DFT results

compound  symmetry  case  method  result  experiment
triclinic ordered Hg$_{0.5}$Zn$_{0.5}$Se$_{0.625}$S$_{0.375}$  P1  -  HSE06 hybrid DFT  theoretical E$_{gap}$ 1.21 eV  -
GaSnSb  P-3m1  +3% uniaxial strain along [1-100]  LAK  average DOS within approximately ±0.2 eV of the Fermi level 0.014 states/eV per atom  -
Pb2AlTaO6  Fm-3m  -  AM05  average volume per atom 11.9 A^3/atom  -
trigonal diindium selenide (In$_{2}$Se)  P$\bar{3}$m1  (11$\bar{2}$0) biaxial strain, ε = -1.5%  r2SCAN meta-GGA  a 4.099 Å; lattice parameter c 5.469 Å; calculated density 6.355 g cm⁻³; average nearest-neighbor distance 2.902 Å; shortest In–neighbor distance in the first coordination shell 2.902 Å; d$_{max}$ from In to its first coordination shell 3.143 Å  unstrained In2Se (phase not stated): density 6.17 g/cm³